1. Mg₂N₂Zn in I4/mmm, ε_[100] = -1%, uniaxial: HSE theoretical band gap 1.20 eV
2. Ca2NiSbO6 in Fm-3m: r²SCAN theoretical band gap 0.00 eV